Calculated properties

Formula, Space group, Functional, Result, lab value
Cd6S5Se, C222, r2SCAN+rVV10, calculated minimum direct band gap 1.373 eV, -
Y2InAlS6, R3, HSE06, calculated minimum direct band gap 2.925 eV; directionally averaged hole effective mass (harmonic mean) 0.526 m_e, -
ZrTeH2, "R-3m, No. 166", HSE06, calculated minimum direct band gap 0.776 eV, -
Cu2O, Pn-3m, B3LYP, calculated minimum direct band gap 2.515 eV, "band gap = 2.17 eV (0 K, direct)"